{"compound": "cubic GaAs", "space_group": "F-43m, no. 216", "system": "Be_i at the 90° As-core Shockley partial, Burgers vector 1/6⟨112⟩, line along ⟨110⟩, glide plane (111), core structure: glide set, with the double-period reconstruction, one defect per 16.0 Å of line", "method": "r²SCAN", "remark": "not checked against measurements; includes the potential of a charged line, which depends on the cell", "Fermi level above the bulk VBM at which the defect at the core changes between charge states 0 and -2 [eV]": 0.30, "Fermi level above the bulk VBM at which the defect at the core changes between charge states -2 and -3 [eV]": 0.68}
{"compound": "hexagonal AlN", "space_group": "P63mc, no. 186", "system": "lithium interstitial at a perfect basal screw dislocation with b = 1/3⟨11-20⟩, Burgers vector 1/3⟨11-20⟩, line along ⟨11-20⟩, core structure: shuffle set, in the middle of a six-membered ring, one defect per 12.4 Å of line", "method": "r²SCAN", "remark": "not checked against measurements", "Fermi level above the bulk VBM at which the defect at the core changes between charge states +1 and 0 [eV]": 3.00, "Fermi level above the bulk VBM at which the defect at the core changes between charge states 0 and -1 [eV]": 3.16}